Computed values

compound; case; method; remark; adsorbed water coverage [H2O per nm²]
(001) surface of α-PbO2-type (Pbcn) GeO2; Δμ(H2O) = -1.5 eV vs. the isolated molecule at 0 K, lowest surface-energy termination found; r2SCAN+rVV10; not checked against measurements; 4.4
(001) surface of β (C2/m) Ga2O3; Δμ(H2O) = -1.5 eV vs. the isolated molecule at 0 K, lowest surface-energy termination found; r2SCAN+rVV10; not checked against measurements; 5.4